Calculated properties

r2SCAN + Landauer transport run on interstitial carbon at an asymmetric grain boundary in bcc molybdenum (Σ23, 40.5°, (5 -14 3)∥(-5 -13 6)), site ranked 69 of 82 from the most stable by a learned potential, 0.66 solute atoms per nm² (remark: this method missed its lab check on pure metals' clean boundaries) finished: increase in resistance-area product over the clean boundary = 0.033 fΩ m², AR = 0.961 fΩ m², mean probability of electron backscattering into the (5 -14 3) grain for incidence from that grain = 54.3 %, mean probability of electron backscattering into the (-5 -13 6) grain for incidence from that grain = 53.6 %, Landauer G/A = 0.5612 ×10¹⁵ S/m²
PBEsol + Landauer transport run on C-doped Σ5 (310)[001] symmetric tilt grain boundary in fcc Cu, interstitial, 2.47 solute atoms per nm² (remark: the same calculation in r2SCAN missed its lab check on pure metals' clean boundaries) finished: increase in resistance-area product over the clean boundary = 0.328 fΩ m², AR = 0.479 fΩ m², mean probability of electron backscattering at the interface = 35.5 %, Landauer G/A = 0.7399 ×10¹⁵ S/m²
PBEsol + Landauer transport run on interstitial O at the (10 -6 -4 1)/(8 -6 -2 -9) asymmetric grain boundary (70°) of hcp Ru, site ranked 3 of 137 from the most stable by a learned potential, 0.99 solute atoms per nm² (remark: the same calculation in r2SCAN missed its lab check on pure metals' clean boundaries) finished: increase in resistance-area product over the clean boundary = 0.007 fΩ m², AR = 0.770 fΩ m², mean probability of electron backscattering into the (10 -6 -4 1) grain for incidence from that grain = 51.8 %, mean probability of electron backscattering into the (8 -6 -2 -9) grain for incidence from that grain = 57.7 %, Landauer G/A = 0.7109 ×10¹⁵ S/m²